Calculated properties

r2SCAN gives V3Ru7 (Immm) an E_f of -0.12 eV/atom.